Calculated properties

We ran PBE on Pb3C2Ge [Cmc21] and found that its electronic DOS in a window of about ±0.4 eV centered on the Fermi energy is 0.381 states/eV per atom.